Simulation summary

AM05 run on GeSi2S6 (space group C222) (remark: doubtful: it includes the strain energy of another functional's geometry) finished: enthalpy of formation = -0.28 eV/atom
GGA-PBEsol run on GePb4C (space group Cm) finished: enthalpy of formation = 0.61 eV/atom
MACE-MPA-0 (machine-learned potential) run on Ga2AlPAs2 (space group Imm2) finished: enthalpy of formation = -0.44 eV/atom
revPBE run on WMoMnB2 (space group Cmmm) (remark: doubtful: it includes the strain energy of another functional's geometry) finished: enthalpy of formation = -0.46 eV/atom
PBE+U run on HgCrO2 (space group Pnma) finished: enthalpy of formation = -1.35 eV/atom
AM05 run on RuCo2NiSi8 (space group R3m) (remark: doubtful: it includes the strain energy of another functional's geometry) finished: enthalpy of formation = -0.51 eV/atom
SevenNet-0 (machine-learned potential) run on Si2GeC (space group P-4m2) (remark: doubtful: it relaxed to a cell whose proportions differ from the given one's by over 8%) finished: enthalpy of formation = 0.16 eV/atom
PET-OMAD-S (machine-learned potential) run on CdAgCu2 (space group P4/mmm) finished: enthalpy of formation = 0.06 eV/atom
r²SCAN run on Hg4CdSeTe4 (space group I-4) finished: enthalpy of formation = -0.27 eV/atom
vdW-DF-cx run on Ga2Te3 (space group Cc) finished: enthalpy of formation = -0.29 eV/atom [observed: Ga2Te3 (α, F-43m): formation enthalpy = -239 kJ/mol]
MACE-MPA-0 (machine-learned potential) run on BaLaBiCl8 (space group C2) finished: enthalpy of formation = -2.03 eV/atom
DFT-LDA run on AlB5N4P2 (space group P3m1) (remark: doubtful: it includes the strain energy of another functional's geometry) finished: enthalpy of formation = -0.38 eV/atom
DFT-LDA run on zinc-blende GaP (space group F-43m) (remark: doubtful: it includes the strain energy of another functional's geometry) finished: enthalpy of formation = -0.39 eV/atom [observed: formation enthalpy = -102.5 kJ/mol (cubic, 298 K)]
PET-OMAD-S (machine-learned potential) run on In2AlP2As (space group Imm2) finished: enthalpy of formation = -0.30 eV/atom
PET-MAD-S 1.6 (machine-learned potential) run on InAl3B2N6 (space group P3m1) finished: enthalpy of formation = -0.86 eV/atom
MS2 run on ZrTi5N6 (space group C2/m) (remark: doubtful: it includes the strain energy of another functional's geometry) finished: enthalpy of formation = -1.81 eV/atom